Q: What does PBEsol give for the (010) facet of Sn2SiGe3 (space group Cm) (6.3 Å film, hydrogen-capped)?
A: The slab thickness between the outermost non-H nuclei is 4.188 angstrom and the minimum interatomic distance excluding H atoms is 2.392 angstrom.

Task: estimate the PBEsol result for the (111) surface of C (space group Fd-3m) (16.4 Å film, hydrogen-capped).
Answer: slab thickness between the outermost non-H nuclei 14.84 angstrom and minimum interatomic distance excluding H atoms 1.530 angstrom

Task: estimate the PBE result for the (001) surface of Ge (space group P43212) (5.3 Å film, hydrogen-capped).
Answer: slab thickness between the outermost non-H nuclei 3.998 angstrom and minimum interatomic distance excluding H atoms 2.442 angstrom

Task: estimate the PBEsol result for the (100) facet of ordered Ge0.25Si0.75 (space group Pmn21) (5.8 Å film, hydrogen-capped).
Answer: slab thickness between the outermost non-H nuclei 3.871 angstrom and minimum interatomic distance excluding H atoms 2.340 angstrom

Task: estimate the PBE result for the (0001) facet of hexagonal diamond tin (space group P63/mmc) (7.7 Å film, hydrogen-capped).
Answer: slab thickness between the outermost non-H nuclei 4.684 angstrom and minimum interatomic distance excluding H atoms 2.857 angstrom

Q: What does PBEsol give for the (10-10) facet of wurtzite Si0.5Ge0.5 (space group P63mc) (13.6 Å film, hydrogen-capped)?
A: The slab thickness between the outermost non-H nuclei is 11.22 angstrom and the minimum interatomic distance excluding H atoms is 2.391 angstrom.

Task: estimate the PBE result for the (10-10) facet of hexagonal diamond silicon (space group P63/mmc) (16.7 Å film, hydrogen-capped).
Answer: slab thickness between the outermost non-H nuclei 14.38 angstrom and minimum interatomic distance excluding H atoms 2.355 angstrom

Task: estimate the PBE result for the (100) surface of SnSi2 (space group I-4m2) (4.1 Å film, hydrogen-capped).
Answer: slab thickness between the outermost non-H nuclei 2.332 angstrom and minimum interatomic distance excluding H atoms 2.351 angstrom

Q: What does PBEsol give for the (11-20) facet of Si3Ge2Sn (space group P3m1) (6.0 Å film, hydrogen-capped)?
A: The slab thickness between the outermost non-H nuclei is 4.333 angstrom and the minimum interatomic distance excluding H atoms is 2.350 angstrom.

Task: estimate the PBE result for the (11-20) surface of Ge5Si (space group P3m1) (8.1 Å film, hydrogen-capped).
Answer: slab thickness between the outermost non-H nuclei 6.029 angstrom and minimum interatomic distance excluding H atoms 2.411 angstrom

Q: What does PBEsol give for the (11-20) facet of ordered Sn0.25Ge0.75 (space group P3m1) (6.2 Å film, hydrogen-capped)?
A: The slab thickness between the outermost non-H nuclei is 4.264 angstrom and the minimum interatomic distance excluding H atoms is 2.445 angstrom.

Q: What does PBEsol give for the (10-10) facet of ordered Ge0.75Si0.25 (space group P63mc) (6.9 Å film, hydrogen-capped)?
A: The slab thickness between the outermost non-H nuclei is 5.672 angstrom and the minimum interatomic distance excluding H atoms is 2.393 angstrom.

Task: estimate the r2SCAN result for the (11-20) facet of ordered Si0.5Ge0.25Sn0.25 (space group P3m1) (6.2 Å film, hydrogen-capped).
Answer: slab thickness between the outermost non-H nuclei 4.208 angstrom and minimum interatomic distance excluding H atoms 2.356 angstrom

Q: What does PBE give for the (11-20) facet of GeSi5 (space group P3m1) (7.8 Å film, hydrogen-capped)?
A: The slab thickness between the outermost non-H nuclei is 5.893 angstrom and the minimum interatomic distance excluding H atoms is 2.353 angstrom.

Task: estimate the PBEsol result for the (001) facet of SnGeSi (space group C2/m) (5.3 Å film, hydrogen-capped).
Answer: slab thickness between the outermost non-H nuclei 4.799 angstrom and minimum interatomic distance excluding H atoms 2.335 angstrom

Q: What does r2SCAN give for the (110) facet of 3C-silicon carbide (4.6 Å film, hydrogen-capped)?
A: The slab thickness between the outermost non-H nuclei is 3.057 angstrom and the minimum interatomic distance excluding H atoms is 1.868 angstrom.